Simulation summary

crystal	case	theory	remark	G_rel of the reactant complex (RC) at 25 °C, with the infinitely separated reactants set to zero [kJ mol⁻¹]	ΔG‡(TS1) vs. separated reactants (Si–F formation, 25 °C) [kJ mol⁻¹]	Gibbs free energy of the first intermediate (adduct) relative to the separated reactants at 25 °C [kJ mol⁻¹]	free energy of the second transition state (formation of the Si–O bond) relative to the isolated reactants at 25 °C [kJ mol⁻¹]	free energy of intermediate 2 (an adduct) with respect to the isolated reactants at 25 °C [kJ mol⁻¹]	ΔG(INT3, adduct) vs. separated reactants at 25 °C [kJ mol⁻¹]
cleavage of the Si–O bond in the cluster model Si(NH₂)₃–OSiH₃ of silicon oxynitride by HF with HCl in water	with 3 extra water molecules treated explicitly, 1 mol L⁻¹ preassembled etchant, via an associative pathway	ωB97M-V/SMD//B3LYP-D4	this method missed its lab check	-39.8	-19.1	-107.8	-79.2	-89.9	-80.2